crystal & symmetry & case & functional & result & experiment \\
\hline
AsBrO$_4$Te & P$\bar{1}$, no. 2 & - & r2SCAN+rVV10 & formation enthalpy -1.00 eV per atom & - \\
Ag$_4$PtSe$_3$ & P2$_1$/c, no. 14 & compare: mixture & RPBE against the same mixture relaxed again & energy above the competing-phase mixture (RPBE) 63 meV/atom & - \\
FeGaMo$_2$Ni$_2$O$_8$ & Pmma, no. 51 & - & r2SCAN+U & cell volume per atom 11.0 A^3/atom & - \\
O$_6$SiTi$_3$ & P2$_1$/m, no. 11 & - & r2SCAN+U & net magnetic moment μ 0.00 Bohr magnetons per atom & - \\
Pt4Si & P63/mmc & - & r2SCAN & crystal density 17.85 g/cm3; energy above the convex hull of competing phases 289 meV/atom; cohesive energy E$_c$ 5.67 eV per atom; DOS at the Fermi level 0.88 per eV per atom & - \\
Ba$_8$Mn$_3$O$_{24}$Os$_4$W & R$\bar{3}$m, no. 166 & - & r2SCAN with spin-orbit coupling in second variation & orbital magnetic moment of the most magnetic atom (r2SCAN) 0.022 μ_B & - \\
GaV4O10 & C2/m & double counting: following, bands: r2scan, kelvin: 600 & r2SCAN+DMFT at 600 K & spectral weight on magnetic ions normalised to the total at the poorer edge of the DMFT energy gap, assigned 0 if there is no gap or a broad band sets it 0.00 % & - \\
Ti15CrC13 & R3m & - & PBEsol & maximum local magnetic moment 0.57 μ_B; J$_s$ 0.02 T; absolute value of the spin polarization at E$_F$ 2 %; magnetic energy difference ΔE = E$_{other}$ − E$_{FM}$ (lowest-energy other order) 4 meV per magnetic atom & - \\
FeGaMg & Cmcm, no. 63 & - & r2SCAN & formation enthalpy -0.11 eV per atom & - \\
Ca$_2$CuN$_2$Ni & P4$_2$/mnm, no. 136 & (111) surface plane & r2SCAN & surface energy σ 1.23 J/m2 & - \\
Al$_3$S$_6$Y & C2/c, no. 15 & - & r2SCAN & formation enthalpy -1.52 eV per atom & - \\
Br$_2$I$_4$Zr$_3$ & P31m, no. 157 & - & r2SCAN & bulk modulus 14 GPa & - \\
stishovite (silicon dioxide) & - & - & r2SCAN & bulk modulus 311 GPa & bulk modulus = 314 GPa (stishovite, isothermal) \\
AuIrO$_2$ & R$\bar{3}$m, no. 166 & - & r2SCAN & net magnetic moment μ 0.00 Bohr magnetons per atom & - \\
WSi$_2$ (tungsten disilicide) & Pnma, no. 62 & (011) surface plane & r2SCAN & surface energy σ 2.44 J/m2 & - \\
AcFe$_4$Ge$_4$Th & C2/m, no. 12 & - & r2SCAN & maximum local magnetic moment 2.64 μ_B; J$_s$ 0.00 T; absolute value of the spin polarization at E$_F$ 0.00 %; magnetic energy difference ΔE = E$_{other}$ − E$_{FM}$ (lowest-energy other order) -36 meV per magnetic atom & - \\
Cr$_6$MgSn & Cmcm, no. 63 & - & r2SCAN & theoretical E$_g$ 0.06 eV & - \\
MgGeAs$_2$ (magnesium germanium arsenide) & P2$_1$2$_1$2$_1$, no. 19 & - & r2SCAN+rVV10 & net magnetic moment μ 0.00 Bohr magnetons per atom & - \\
Ca$_2$SiO$_4$ (C2S) & Pbam, no. 55 & - & a fit to the RPA's screening (on r2SCAN's bands) & inverse screening length μ 1.48 Å⁻¹ & - \\
CuAs2O4 & P42/mbc & - & r2SCAN+U+rVV10 & G 19 GPa; tensile modulus 50 GPa & - \\
MgN$_3$Re & Cc, no. 9 & - & HSE06 & theoretical E$_g$ 2.89 eV & - \\
Ti4Mn4H & I4/mmm & - & r2SCAN & bulk modulus 55 GPa & - \\
Fe4Ni3PtSi16 & P4/mmm & - & PBEsol & formation enthalpy -0.47 eV per atom & - \\
CHfMnTi & I4mm, no. 107 & - & r2SCAN & bulk modulus 139 GPa & - \\